{"compound": "vacancy-compensated Sc-doped ZrO2 in the antipolar Pbca structure, 18.8% Sc on cation sites, 4.69% V_O on O sites", "system": "stress-free, one quasi-random Zr26Sc6O61 cell", "method": "HSE06 on r2SCAN+rVV10 geometries", "remark": "not checked against measurements", "calculated bandgap (counting any defect levels) [eV]": 5.30}
{"compound": "N adatom on F-terminated Si(100)(2×1), both atoms of each dimer bearing one F", "system": "coverage 0.85 per nm²", "method": "r2SCAN+rVV10", "remark": "the gap nearly closes, so it's sensitive to the cell and method; a bond of the surface opens", "surface preparation energy (distortion to the adsorption geometry) [eV]": 1.14, "interaction energy of the deformed adsorbate and surface [eV]": -6.48, "Ec^nl contribution to E_ads [eV]": -0.09, "adsorption-induced change in zero-point energy [eV]": 0.10, "highest harmonic vibrational frequency of the adsorbate [1/cm]": 1166}
{"compound": "an isolated pair of neutral B and Ba atoms", "system": "lowest electronic state found, spin-unrestricted", "method": "scalar-relativistic r2SCAN", "Nα − Nβ at R = 1.6 Å": 1, "Nα − Nβ at R = 1.8 Å": 1, "Nα − Nβ at R = 2 Å": 3, "Nα − Nβ at R = 2.2 Å": 3}
{"compound": "Cl-doped Cu(111)/bcc Ta(110) coincidence interface", "system": "one solute atom per 0.78 nm², matched at 14:10 surface cells, rotated by 10.2°, Ta strained by 3.1% and -2.7%", "method": "PBEsol", "remark": "the same calculation in r2SCAN missed its lab check; an idealized interface, with no sites tried inside the Ta; the conductor would break within itself first", "Rice-Wang embrittlement energy per solute atom, signed negative for embrittlers and positive for cohesion enhancers, solute ending up on the Ta fracture surface [eV]": -3.90}